First-principles data

Pb6Se5Te (P-3m1), Bi substituting for Pb (site 1 of 3), 1 in 18 by DFT (PBEsol) → calculated gap between filled and empty levels 0.000 eV
RhTeCl, neutral Rh vacancy in a sheet, 36-atom cell, from the pure elements by DFT (PBEsol) → defect formation energy 1.7 eV
rhombohedral Cs2Cu3SnF12 (R-3m, #166), neutral Cs vacancy, 36-atom cell by r2SCAN meta-GGA (remark: not the ground state; doubtful: the moment doesn't fit the electron count, so bands are partly filled on this k-mesh) → net spin moment of the cell 6.557 μB, largest spin moment on one atom 0.858 μB
trirutile NiTa2O6, substitutional Cu on the Ni site, 1 in 4 by PBEsol+U → net spin moment of the cell 7 μB, largest spin moment on one atom 1.767 μB
tetragonal NiAl4 (I4/mmm, #139), (110) slab, 5.9 Å film by HISS → calculated band gap 0.0 eV
PdAu8 (I4/mmm), (110) surface, 18.2 Å film by HSE06 hybrid DFT → density of states within about 0.2 eV of the Fermi level 0.254 states/eV per atom
Sc5IrIn4 (P4/mmm), (110) surface, 8.9 Å film by DFT (PBEsol) → work function 3.9 eV
In3GaAs4 (Pm-3m) by HSE06 hybrid DFT (remark: doubtful: the cell and its end members may not have kept one structure) → energy of mixing from InAs and GaAs in the Fm-3m structure 29.34 meV/atom
hexagonal IrCo2 (P-6m2, #187) by r2SCAN meta-GGA (remark: not the ground state; doubtful) → energy of formation 0.0 eV/atom
cubic Cu2O (Pn-3m, #224), substitutional Na on the Cu site, 1 in 16 by HSE06 hybrid DFT → substitution energy -1.2 eV
Ti2Co3Ga (P-3m1) by r2SCAN+rVV10 → net moment 0.3 μB/atom
Mg2SnGeN4 (Pmn21), In substituting for Sn, 1 in 4 by PET-OMat-S (machine-learned potential) → substitution energy 1.1 eV